Calculated properties

SOGGA run on B20 CoSi, silicon-site iron (FeSi), 1/16 substitution finished: substitution energy = 2.16 eV
DFT-r2SCAN run on Rh2KP2 (space group I4/mmm, no. 139), (101) face, 7.4 Å thick layer finished: mean distance to the nearest neighbour = 2.509 Å, distance between the film's outermost nuclei = 6.465 Å, shortest distance between two atoms = 2.227 Å